DFT results

According to r²SCAN+rVV10, LiAg5Br2Cl4 (space group Amm2) has an electron mass (along a) of 0.29 m_e, an electron mass (along b) of 0.34 m_e and an electron mass (along c) of 0.35 m_e.

At the r²SCAN+rVV10 level, C7H4ClFO (space group P2_1/c, #14) shows an electron mass (along a) of 3.6 m_e, an electron mass (along b) of 14 m_e and an electron mass (normal to the ab plane) of 38 m_e.

According to r²SCAN, SrSO3 (space group P2_1/m, #11) has an electron mass (at 22° from the normal to the bc plane) of 0.85 m_e, an electron mass (along b) of 1.2 m_e and an electron mass (at 8° from [10−1]) of 1.5 m_e.

According to r²SCAN+rVV10, BiAgSeS (space group P6_3mc, #186) has an electron mass (in the ab plane) of 0.13 m_e and an electron mass (along c) of 17 m_e.

According to r²SCAN+U+rVV10, CrTiBr6 (space group C2/c) has an electron mass (at 12° from [101]) of 3.1 m_e, an electron mass (along b) of 6.2 m_e and an electron mass (at 23° from [10−1]) of 14 m_e.

At the r²SCAN level, PuAgBa2O6 (space group C2/m, #12) shows an electron mass (at 3° from the normal to the ab plane) of 8.0 m_e, an electron mass (at 3° from a) of 9.4 m_e and an electron mass (along b) of 10 m_e.

Measurements on SiO2 (amorphous) find an electron mass of 0.5 m_e (film, tunnelling effective mass, thermally grown thin oxide, Fowler-Nordheim tunnelling). According to r²SCAN, monoclinic tridymite (SiO2) (space group Cc) has an electron mass (at 16° from [101]) of 0.55 m_e, an electron mass (along b) of 0.56 m_e and an electron mass (along [10−1]) of 0.56 m_e.

At the r²SCAN level, W2GdCsO8 (space group P-3m1, #164) shows an electron mass (in the ab plane) of 0.97 m_e and an electron mass (along c) of 5.2 m_e.

According to r²SCAN, K4As2O7 (space group C2/c, #15) has an electron mass (at 7° from [101]) of 0.49 m_e, an electron mass (along b) of 0.54 m_e and an electron mass (at 29° from a) of 0.55 m_e.

According to r²SCAN, SrPuO4 (space group C2/m) has an electron mass (at 6° from the normal to the ab plane) of 3.8 m_e, an electron mass (along b) of 5.2 m_e and an electron mass (at 6° from a) of 32 m_e.

According to r²SCAN+rVV10, Pu2NpK2S6 (space group C2/m, #12) has an electron mass (along a) of 4.1 m_e and an electron mass (along b) of 5.2 m_e.

According to r²SCAN, Zn2CdF6 (space group C2/m, #12) has an electron mass (along b) of 0.46 m_e, an electron mass (at 10° from c) of 0.47 m_e and an electron mass (at 10° from the normal to the bc plane) of 0.51 m_e.

According to r²SCAN+rVV10, AlPoCl (space group Pnnm, #58) has an electron mass (along c) of 0.15 m_e, an electron mass (along a) of 0.46 m_e and an electron mass (along b) of 0.68 m_e.

At the r²SCAN+U+rVV10 level, CaMnCl6 (space group C2) shows an electron mass (at 9° from [101]) of 0.98 m_e, an electron mass (along b) of 2.3 m_e and an electron mass (at 5° from [10−1]) of 12 m_e.

According to r²SCAN+rVV10, Cs2HgS2 (space group Pbam) has an electron mass (along a) of 0.43 m_e, an electron mass (along c) of 0.89 m_e and an electron mass (along b) of 1.3 m_e.

According to r²SCAN+U, Mn4MgO4F6 (space group P1, #1) has an electron mass (at 2° from c) of 1.4 m_e and an electron mass (at 2° from a) of 24 m_e.

According to r²SCAN, Sr2MgB2O6 (space group R-3m, #166) has an electron mass (in the ab plane) of 0.71 m_e and an electron mass (along c) of 0.35 m_e.

According to r²SCAN+rVV10, PuSBr (space group Pmmn, #59) has an electron mass (along b) of 3.6 m_e and an electron mass (along a) of 9.1 m_e.

At the r²SCAN+rVV10 level, URb2O2I4 (space group C2/m, #12) shows an electron mass (along b) of 40 m_e.

According to r²SCAN, TlClO3 (space group R3m, #160) has an electron mass (in the ab plane) of 0.61 m_e and an electron mass (along c) of 0.84 m_e.

At the r²SCAN+rVV10 level, In5AuTe8 (space group C2, #5) shows an electron mass (at 5° from the normal to the ab plane) of 0.12 m_e, an electron mass (at 5° from a) of 0.13 m_e and an electron mass (along b) of 0.18 m_e.

According to r²SCAN, Zn2Si2SbAs3 (space group C2) has an electron mass (along b) of 0.16 m_e, an electron mass (at 22° from c) of 0.16 m_e and an electron mass (at 22° from the normal to the bc plane) of 0.21 m_e.

According to r²SCAN+rVV10, YbGeI4 (space group C2/m) has an electron mass (along b) of 0.23 m_e, an electron mass (at 6° from a) of 0.71 m_e and an electron mass (at 6° from the normal to the ab plane) of 2.5 m_e.

According to r²SCAN+rVV10, Ta2O11Se2 (space group R-3m, #166) has an electron mass (in the ab plane) of 0.51 m_e.

At the r²SCAN+rVV10 level, V2Se9 (space group C2/c, #15) shows an electron mass (at 7° from c) of 0.66 m_e, an electron mass (along b) of 4.9 m_e and an electron mass (at 7° from the normal to the bc plane) of 7.1 m_e.

According to r²SCAN+rVV10, AgP3S6 (space group P2/c) has an electron mass (along b) of 0.96 m_e, an electron mass (at 15° from the normal to the ab plane) of 1.1 m_e and an electron mass (at 15° from a) of 2.6 m_e.

According to r²SCAN, zircon-type VErO4 has an electron mass (in the ab plane) of 1.4 m_e and an electron mass (along c) of 1.0 m_e.

At the r²SCAN level, Ba4OF6 (space group P6_3mc, #186) shows an electron mass (in the ab plane) of 0.88 m_e and an electron mass (along c) of 0.65 m_e.

At the r²SCAN+rVV10 level, β-Al2Te3 shows an electron mass (at 2° from a) of 0.43 m_e, an electron mass (along b) of 1.2 m_e and an electron mass (at 2° from the normal to the ab plane) of 2.5 m_e.

According to r²SCAN+rVV10, C12H12N2O3S (space group P-1, #2) has an electron mass (along [110]) of 7.7 m_e.

At the r²SCAN level, Li4Hf3S8 (space group R-3m) shows an electron mass (in the ab plane) of 0.56 m_e and an electron mass (along c) of 1.7 m_e.

At the r²SCAN level, SmRbP4O12 (space group C2/c, #15) shows an electron mass (along b) of 0.49 m_e, an electron mass (at 16° from [10−1]) of 0.52 m_e and an electron mass (along [101]) of 0.56 m_e.